HF2⁻ attack on an YF2(H2O)-OY(OH)2(H2O) cluster representing Y2O3 with Y–O bond rupture in aqueous medium, 3 further explicit waters, etchant at 1 mol/L, a path on which the metal first binds the new group | LC-ωPBE-D3(BJ)/SMD//B3LYP-D4 (remark: this method missed its lab check; the change with temperature is unreliable; another path, with a much lower barrier, may be taken instead; the metal has fewer neighbors than in many solids, so may react far more easily than its film; the metal may hold too few waters; ωB97M-V's barriers on metals are below measured ones; forms with a further bridge, which can be much lower, were left out) | common logarithm of the transition-state theory (TST) rate per bond per second in 1 molar etchant at 80 °C: 8.7
the aqueous cleavage of the Ti-O bond of Ti(OH)3-OTi(OH)3 (a cluster model of TiO2) by H3PO4, no further explicit waters, etchant at 1 mol/L, a path on which the metal first binds the new group | PBE0-D3(BJ)/SMD//B3LYP-D4 (remark: this method missed its lab check; the change with temperature is unreliable; the metal has fewer neighbors than in many solids, so may react far more easily than its film; the metal may hold too few waters; ωB97M-V's barriers on metals are below measured ones; forms with a further bridge, which can be much lower, were left out) | common logarithm of the transition-state theory (TST) rate per bond per second in 1 molar etchant at 80 °C: 3.6 | common logarithm of the transition-state theory (TST) rate per bond per second in 1 molar etchant at 160 °C: 5.1
the aqueous cleavage of the Si-O bond of Si(OH)3-OAl(OH)3⁻ (a cluster model of a silicate of Al) by OH⁻, 3 further explicit waters, etchant at 1 mol/L, associative path | ωB97M-V/C-PCM//B3LYP-D4 (remark: this method missed its lab check; the change with temperature is unreliable; continuum solvation is poor at so high a charge; the metal has fewer neighbors than in many solids, so may react far more easily than its film; the metal may hold too few waters; forms with a further bridge, which can be much lower, were left out) | common logarithm of the transition-state theory (TST) rate per bond per second in 1 molar etchant at 80 °C: 0.6
H3O⁺-mediated Si–O bond hydrolysis in Si(OH)3–OSi(OH)2F (SiO2 cluster model) in aqueous solution, 3 further explicit waters, etchant at 1 mol/L, associative path | ωB97M-V/C-PCM//B3LYP-D4 (remark: this method missed its lab check; the change with temperature is unreliable; a structure keeps a stray imaginary mode; probably too high, as the hydronium must stay beside the bond) | common logarithm of the transition-state theory (TST) rate per bond per second in 1 molar etchant at 80 °C: -2.7 | common logarithm of the transition-state theory (TST) rate per bond per second in 1 molar etchant at 160 °C: -1.9